Simulation summary

- dimanganese phosphide (Mn2P) [P63/mmc]: DFT (PBEsol) (remark: doubtful: it relaxed to a cell whose proportions differ from the given one's by over 8%; without LO-TO splitting) ω_max(Γ) 491 cm-1